Calculated properties

| compound | symmetry | system | method | E$_{surf}$ [J m⁻²] |
|---|---|---|---|---|
| cation-ordered orthorhombic ZnTiN$_{2}$(210) slab | - | - | DFT (r2SCAN) | 1.81 |
| V$_{2}$B(101) slab | I4/mcm | - | DFT (r2SCAN) | 3.36 |
| S(21$\bar{3}$1) slab | R$\bar{3}$ | - | r2SCAN+rVV10 | 0.18 |
| Zr$_{10}$NiSnSb$_{4}$(110) slab | I422 | spin-restricted | DFT (r2SCAN) | 1.43 |
| PrNi2Bi2 | P4/nmm | (103) surface, no spin | r2SCAN+rVV10 | 0.97 |
| SrBiMn$_{2}$O$_{6}$(211) slab | I4mm | - | r2SCAN+rVV10 | 1.36 |
| AgSbTe(010) slab | Pnma | - | DFT (r2SCAN) | 0.32 |
| BaPd$_{3}$Au$_{2}$(21$\bar{3}$1) slab | P6/mmm | - | DFT (r2SCAN) | 1.13 |